hexagonal La2O3 (P-3m1), Co on La's site, charge -2, spin 1, about C1 symmetry, nucleus: La with 7 O at 2.37 to 2.71 Å and 1 Co at 3.10 Å, 3.1 Å from the atom with the most spin
functional: PBEsol on HSE06 geometries
atomic spin population (Voronoi partitioning): -0.017 electrons

Si–Si bond oxidation by H₂O₂ in the presence of HCl in water (SiH₂(OH)-SiH₃ cluster model of Si), microsolvated by 3 additional waters, 1 M etchant with its components preassociated, oxidation via a stepwise route
functional: ωB97M-V/SMD//B3LYP-D4
remark: this method missed its lab check
relative electronic energy of the product complex (separated reactants set to zero): -585.7 kJ/mol

dangling bond of As3≡Ga• type near the In₀.₅Ga₀.₅As(110)/Al₂O₃ interface, 1.2 Å into the In0.5Ga0.5As from interface 1, the upper (110) face of In0.5Ga0.5As against Al2O3, total charge -1, reaction: Ga-H + H in a bond of the channel → bare Ga + H2
functional: HSE06 + transition-state theory with a kT/h prefactor
remark: one path at one site in one model; the bonds that change differ from those named; not checked against measurements
log10 of the forward rate constant (s⁻¹) from the ZPE-corrected barrier at 125 °C: 2.3
log10 of the forward rate constant (s⁻¹) from the ZPE-corrected barrier at 400 °C: 6.9

IM2 in aqueous HF₂⁻/NH₄⁺ cleavage of the Ti–O bond of the TiO₂ model cluster Ti(OH)₃–OTi(OH)₃, 3 further explicit waters, etchant at 1 mol/L, its parts already together, a path on which the metal first binds the new group; at this point: with the bond whole and a new group other than water on the metal
functional: ωB97M-V/SMD//B3LYP-D4
Wiberg bond order between the central Ti and the leaving O: 1.2

cleavage of the Si(OH)F-Si back bond (the Si-Si bond) by water with H₃PO₄ as helper on an edge of a ten-atom Si cluster capped with H, representing a Si(100) face, in aqueous solution, 3 additional explicit H₂O, etchant at 1 mol L⁻¹, associative reaction path
functional: ωB97M-V/SMD//B3LYP-D4
remark: this method missed its lab check
relative electronic energy of the product complex (separated reactants set to zero): -124.3 kJ/mol

reaction Cu(P(CH3)3)(Cp)* → Cu(Cp)* + P(CH3)3* on Al-terminated θ-CuAl2(001) precovered with 6.6 CH3 per nm², lateral cell area: 1.83 nm²
functional: optB88-vdW//rev-vdW-DF2
remark: the same calculation in rev-vdW-DF2 missed its lab check on clean surfaces' barriers; the surface itself rearranges; the layer rearranges into a higher form than its reference, and a lower one may exist
activation barrier relative to the adsorbed reactant: 0.81 eV
transition-state energy referenced to the vapor-phase reactant: -0.07 eV

non-crystalline In–Ga–Zn oxide with [In]:[Ga]:[Zn] = 3:2:1, O atom (neighbours In at 2.04 Å (which has 6 O), In at 2.07 Å (5 O), In at 2.12 Å (6 O); 2.58 Å from the defect) at an O vacancy (charge 0; the missing O was bonded to 3 In and 1 Ga; nearest metals Ga at 1.6 Å, In at 2.0 Å, In at 2.6 Å, In at 2.6 Å and In at 3.6 Å), smeared by 1 eV, energy axis anchored to the peak position measured for ZnO
functional: LAK with a full core hole on r2SCAN geometries
remark: such values missed their lab check; a learned potential made the glass
leading-edge position of the O K-edge XAS at σ_abs = 0.25 Mb: 531.09 eV
O K-edge absorption centroid position in the 528–548 eV window: 538.33 eV
position of the 1st of 2 absorption peaks at the O K edge: 532.8 eV
O K-edge absorption peak energy (2nd of 2 peaks): 538.9 eV

extra Ir atom in ordinary-density amorphous SiO₂ built by bond switching, q = +1, E_F = E_g/2 above the VBM, average of the lowest-energy sites of all cells
functional: r2SCAN+rVV10 on r2SCAN geometries
remark: not checked against measurements; the glass is a bond-switching model
solution energy referenced to bulk Ir: 5.56 eV
solution energy relative to a free iridium atom: -2.02 eV